DFT results

When a T-phase (P42/nmc) HfO2 (112) film with 8 layers of metal ions and vacuum on both sides (surface cell repeated 1 by 2, nothing adsorbed, indexed using cell edges of 3.6, 3.6 and 5.2 Å) is calculated with LDA on r2SCAN+rVV10 geometries (remark: not checked against measurements; it may have no barrier to the lower form; only metastable), the surface energy (mean of both faces) is 1.9 J m-2, the E − E(bulk monoclinic P21/c) is 662.4 meV per cation and the vacuum-level difference ΔE_vac between the two sides (absolute value) is 0.00 eV.
When a T-phase (P42/nmc) ZrO2 (110) film with 6 layers of metal ions and vacuum on both sides (indices for (a, b, c) = (3.6, 3.6, 5.2) Å, substitutional NH on O sites, 1 per 26 Å² on each side) is calculated with HSE06 on r2SCAN+rVV10 geometries (remark: not checked against measurements; it may have no barrier to the lower form; only metastable), the surface energy (mean of both faces, relative to the crystal and free NH3 and H2O at 0 K) is 2.3 J m-2, the formation energy relative to bulk monoclinic P21/c and gas-phase NH3 and H2O at 0 K is 741.0 meV per cation and the substitution energy relative to the clean slab, per O replaced by NH, with NH3 as reactant and H2O as by-product (negative if exothermic) is 0.928 eV.
When a Pbcn Hf0.5Zr0.5O2 (100) slab in vacuum (6 cation layers) (indexed with a = 4.9 Å, b = 5.7 Å, c = 5.2 Å, alternating Hf/Zr layers, no adsorbates) is calculated with r2SCAN+rVV10 (remark: not checked against measurements), the surface energy (mean of both faces) is 2.3 J m-2, the E − E(bulk monoclinic P21/c) is 828.5 meV per cation, the total energy of the corresponding bulk phase relative to the bulk m-phase (P21/c) is 131.9 meV per cation and the vacuum-level difference ΔE_vac between the two sides (absolute value) is 0.00 eV.